Simulation summary

Task: estimate the PET-MAD (a learned potential) result for the O/Al(111) system at an applied strain of -1.3%.
Answer: adsorption energy E_ads of O at 1/4 monolayer -5.41 eV, differential O adsorption energy from 1/4 to 1/2 ML -5.60 eV, differential adsorption energy of oxygen on going from 1/2 to 1 monolayer -5.94 eV and vertical vibrational frequency of oxygen at a coverage of 1/4 monolayer 409 cm⁻¹